compound & space group & functional & remark & result \\
\hline
BaIn$_2$ & #74 & r2SCAN + SOC & The undoped crystal's own electrons and holes change the coefficient by 10 μV/K or more up to 10²¹ per cm³ at 300 K, up to 10²¹ at 600 K and up to 10²¹ at 900 K, and the second set's often at heavier doping and lower temperature too. Those values hang on the overlap, and on giving electrons and holes the same relaxation time. r2SCAN can close a real gap. HSE06 gives these bands no gap & undoped carriers of each sign (300 K) 3.7e+20 per cm³; undoped carriers of each sign (600 K) 4.1e+20 per cm³; undoped carriers of each sign (900 K) 4.8e+20 per cm³ \\
W$_3$MoSe$_4$S$_4$ & #187 & HSE06 + SOC & - & undoped carriers of each sign (600 K) 4.9e+15 per cm³; undoped carriers of each sign (900 K) 1.9e+17 per cm³ \\
BaZn$_2$Sb$_2$ & #62 & HSE06 + SOC & - & undoped carriers of each sign (300 K) 3.1e+18 per cm³; undoped carriers of each sign (600 K) 1.2e+19 per cm³; undoped carriers of each sign (900 K) 2.6e+19 per cm³ \\
Zn$_2$TeSe & #115 & r2SCAN + SOC & - & undoped carriers of each sign (900 K) 5.7e+15 per cm³ \\
Ca$_3$Rh$_8$B$_6$ & #69 & r2SCAN + SOC & The undoped crystal's own electrons and holes change the coefficient by 10 μV/K or more up to 10²¹ per cm³ at 300 K, up to 10²¹ at 600 K and up to 10²¹ at 900 K, and the second set's often at heavier doping and lower temperature too. Those values, of which some even have their sign reversed, hang on the overlap, and on giving electrons and holes the same relaxation time. r2SCAN can close a real gap & undoped carriers of each sign (300 K) 2e+21 per cm³; undoped carriers of each sign (600 K) 2.1e+21 per cm³; undoped carriers of each sign (900 K) 2.3e+21 per cm³ \\
Hg$_3$TeSe$_2$ & #9 & r2SCAN + SOC & The undoped crystal's own electrons and holes change the coefficient by 10 μV/K or more up to 10¹⁹ per cm³ at 300 K, up to 10²⁰ at 600 K and up to 10²⁰ at 900 K, and the second set's often at heavier doping and lower temperature too. Those values, of which some even have their sign reversed, hang on the gap, and on giving electrons and holes the same relaxation time. r2SCAN can close a real gap. HSE06 gives these bands a gap of 0.01 eV & undoped carriers of each sign (300 K) 3.2e+18 per cm³; undoped carriers of each sign (600 K) 9.9e+18 per cm³; undoped carriers of each sign (900 K) 2e+19 per cm³ \\
AuPS4 & P-1 & r2SCAN + SOC & The undoped crystal's own electrons and holes change the coefficient by 10 μV/K or more up to 10¹⁸ per cm³ at 900 K, and the second set's often at heavier doping and lower temperature too. Those values hang on the gap, and on giving electrons and holes the same relaxation time. r2SCAN usually makes a gap too narrow. HSE06 gives these bands a gap of 1.90 eV & undoped carriers of each sign (600 K) 1.5e+15 per cm³; undoped carriers of each sign (900 K) 1.5e+17 per cm³ \\
AgBi2RhO6 & R3 & r2SCAN + SOC & The undoped crystal's own electrons and holes change the coefficient by 10 μV/K or more up to 10¹⁹ per cm³ at 300 K, up to 10²⁰ at 600 K and up to 10²¹ at 900 K, and the second set's often at heavier doping and lower temperature too. Those values, of which some even have their sign reversed, hang on the gap, and on giving electrons and holes the same relaxation time. r2SCAN usually makes a gap too narrow. HSE06 gives these bands a gap of 0.86 eV & undoped carriers of each sign (300 K) 1.2e+18 per cm³; undoped carriers of each sign (600 K) 3.9e+19 per cm³; undoped carriers of each sign (900 K) 1.6e+20 per cm³ \\
Y$_3$Cu$_3$Sb$_4$ & #220 & HSE06 + SOC & - & undoped carriers of each sign (300 K) 9.6e+14 per cm³; undoped carriers of each sign (600 K) 4.1e+17 per cm³; undoped carriers of each sign (900 K) 4.1e+18 per cm³ \\
Ag$_3$SbO$_4$ & #91 & HSE06 + SOC & - & undoped carriers of each sign (600 K) 3.6e+15 per cm³; undoped carriers of each sign (900 K) 2e+17 per cm³ \\
CuBeGaSe$_3$ & #8 & r2SCAN + SOC & The undoped crystal's own electrons and holes change the coefficient by 10 μV/K or more up to 10¹⁸ per cm³ at 900 K, and the second set's often at heavier doping and lower temperature too. Those values hang on the gap, and on giving electrons and holes the same relaxation time. r2SCAN usually makes a gap too narrow. HSE06 gives these bands a gap of 1.78 eV & undoped carriers of each sign (600 K) 2e+15 per cm³; undoped carriers of each sign (900 K) 1.2e+17 per cm³ \\
half-Heusler ScPdSb & - & HSE06 + SOC & - & undoped carriers of each sign (300 K) 1.4e+16 per cm³; undoped carriers of each sign (600 K) 1.9e+18 per cm³; undoped carriers of each sign (900 K) 1.2e+19 per cm³ \\
CuAu-I ordered InGaAs2 & P-4m2 & r2SCAN + SOC & The undoped crystal's own electrons and holes change the coefficient by 10 μV/K or more up to 10¹⁸ per cm³ at 600 K and up to 10¹⁹ at 900 K, and the second set's often at heavier doping and lower temperature too. Those values, of which some even have their sign reversed, hang on the gap, and on giving electrons and holes the same relaxation time. r2SCAN usually makes a gap too narrow. HSE06 gives these bands a gap of 0.59 eV & undoped carriers of each sign (300 K) 3.9e+15 per cm³; undoped carriers of each sign (600 K) 2.2e+17 per cm³; undoped carriers of each sign (900 K) 1.2e+18 per cm³ \\
InN (indium nitride) & - & HSE06 + SOC & - & undoped carriers of each sign (600 K) 2.7e+16 per cm³; undoped carriers of each sign (900 K) 4.7e+17 per cm³ \\
Hg2GeSe4 & I-4 & r2SCAN + SOC & The undoped crystal's own electrons and holes change the coefficient by 10 μV/K or more up to 10¹⁹ per cm³ at 900 K, and the second set's often at heavier doping and lower temperature too. Those values hang on the gap, and on giving electrons and holes the same relaxation time. r2SCAN usually makes a gap too narrow. HSE06 gives these bands a gap of 1.14 eV & undoped carriers of each sign (600 K) 1.5e+16 per cm³; undoped carriers of each sign (900 K) 3.4e+17 per cm³ \\
Ba$_8$Bi$_4$H$_2$O & #139 & r2SCAN + SOC & The undoped crystal's own electrons and holes change the coefficient by 10 μV/K or more up to 10¹⁸ per cm³ at 600 K and up to 10¹⁹ at 900 K, and the second set's often at heavier doping and lower temperature too. Those values hang on the gap, and on giving electrons and holes the same relaxation time. r2SCAN usually makes a gap too narrow. HSE06 gives these bands a gap of 0.47 eV & undoped carriers of each sign (300 K) 4.7e+15 per cm³; undoped carriers of each sign (600 K) 5.9e+17 per cm³; undoped carriers of each sign (900 K) 4.5e+18 per cm³ \\
Cd$_3$O$_2$S & #9 & r2SCAN + SOC & The undoped crystal's own electrons and holes change the coefficient by 10 μV/K or more up to 10¹⁹ per cm³ at 600 K and up to 10²⁰ at 900 K, and the second set's often at heavier doping and lower temperature too. Those values, of which some even have their sign reversed, hang on the gap, and on giving electrons and holes the same relaxation time. r2SCAN usually makes a gap too narrow. HSE06 gives these bands a gap of 1.14 eV & undoped carriers of each sign (300 K) 1.8e+15 per cm³; undoped carriers of each sign (600 K) 3.9e+17 per cm³; undoped carriers of each sign (900 K) 3.2e+18 per cm³ \\
Te (tellurium) & #148 & HSE06 + SOC & - & undoped carriers of each sign (600 K) 7.1e+16 per cm³; undoped carriers of each sign (900 K) 2.2e+18 per cm³ \\
K$_2$AuBi & #63 & r2SCAN + SOC & The undoped crystal's own electrons and holes change the coefficient by 10 μV/K or more up to 10¹⁸ per cm³ at 900 K, and the second set's often at heavier doping and lower temperature too. Those values hang on the gap, and on giving electrons and holes the same relaxation time. r2SCAN usually makes a gap too narrow. HSE06 gives these bands a gap of 1.28 eV & undoped carriers of each sign (600 K) 3.3e+15 per cm³; undoped carriers of each sign (900 K) 2.3e+17 per cm³ \\
bismuth-I & - & HSE06 + SOC & - & undoped carriers of each sign (300 K) 6.1e+18 per cm³; undoped carriers of each sign (600 K) 1.9e+19 per cm³; undoped carriers of each sign (900 K) 4.9e+19 per cm³ \\
chalcopyrite copper indium sulfide & - & r2SCAN + SOC & The undoped crystal's own electrons and holes change the coefficient by 10 μV/K or more up to 10¹⁹ per cm³ at 600 K and up to 10²⁰ at 900 K, and the second set's often at heavier doping and lower temperature too. Those values, of which some even have their sign reversed, hang on the gap, and on giving electrons and holes the same relaxation time. r2SCAN usually makes a gap too narrow. HSE06 gives these bands a gap of 1.19 eV & undoped carriers of each sign (300 K) 8e+15 per cm³; undoped carriers of each sign (600 K) 7.8e+17 per cm³; undoped carriers of each sign (900 K) 4.8e+18 per cm³ \\
PtBiSbO6 & P-31c & r2SCAN + SOC & - & undoped carriers of each sign (900 K) 2.2e+16 per cm³ \\
YAg$_3$Te$_3$ & #148 & r2SCAN + SOC & - & undoped carriers of each sign (600 K) 5.3e+14 per cm³; undoped carriers of each sign (900 K) 6.7e+16 per cm³ \\
Zr$_2$Pd$_2$InBi & #122 & HSE06 + SOC & - & undoped carriers of each sign (300 K) 8e+14 per cm³; undoped carriers of each sign (600 K) 6e+17 per cm³; undoped carriers of each sign (900 K) 7.4e+18 per cm³ \\
HfAuGa & #187 & HSE06 + SOC & - & undoped carriers of each sign (300 K) 9.1e+20 per cm³; undoped carriers of each sign (600 K) 9.4e+20 per cm³; undoped carriers of each sign (900 K) 1e+21 per cm³ \\
SnGe7Te8 & R3m & r2SCAN + SOC & The undoped crystal's own electrons and holes change the coefficient by 10 μV/K or more up to 10¹⁸ per cm³ at 600 K and up to 10¹⁹ at 900 K, and the second set's often at heavier doping and lower temperature too. Those values hang on the gap, and on giving electrons and holes the same relaxation time. r2SCAN usually makes a gap too narrow. HSE06 gives these bands a gap of 0.53 eV & undoped carriers of each sign (300 K) 4.7e+15 per cm³; undoped carriers of each sign (600 K) 8.4e+17 per cm³; undoped carriers of each sign (900 K) 7.3e+18 per cm³ \\
La$_2$CuSbS$_5$ & #46 & r2SCAN + SOC & - & undoped carriers of each sign (900 K) 1.5e+16 per cm³ \\
PbSe$_2$ (lead diselenide) & #140 & HSE06 + SOC & - & undoped carriers of each sign (300 K) 7.6e+18 per cm³; undoped carriers of each sign (600 K) 1.5e+19 per cm³; undoped carriers of each sign (900 K) 2.9e+19 per cm³ \\
ZrSe$_3$ (zirconium triselenide) & #11 & HSE06 + SOC & - & undoped carriers of each sign (600 K) 1.1e+16 per cm³; undoped carriers of each sign (900 K) 4.5e+17 per cm³ \\
MgHg$_2$CdSe$_4$ & #121 & HSE06 + SOC & - & undoped carriers of each sign (600 K) 6.1e+14 per cm³; undoped carriers of each sign (900 K) 3.6e+16 per cm³ \\
Ag$_2$GaAlO$_4$ & #82 & r2SCAN + SOC & The undoped crystal's own electrons and holes change the coefficient by 10 μV/K or more up to 10¹⁸ per cm³ at 600 K and up to 10¹⁹ at 900 K, and the second set's often at heavier doping and lower temperature too. Those values, of which some even have their sign reversed, hang on the gap, and on giving electrons and holes the same relaxation time. r2SCAN usually makes a gap too narrow. HSE06 gives these bands a gap of 1.95 eV & undoped carriers of each sign (600 K) 7.7e+16 per cm³; undoped carriers of each sign (900 K) 1.9e+18 per cm³ \\
MgHgSe$_2$ & #31 & r2SCAN + SOC & The undoped crystal's own electrons and holes change the coefficient by 10 μV/K or more up to 10¹⁸ per cm³ at 900 K, and the second set's often at heavier doping and lower temperature too. Those values hang on the gap, and on giving electrons and holes the same relaxation time. r2SCAN usually makes a gap too narrow. HSE06 gives these bands a gap of 1.28 eV & undoped carriers of each sign (600 K) 4.5e+15 per cm³; undoped carriers of each sign (900 K) 1.4e+17 per cm³ \\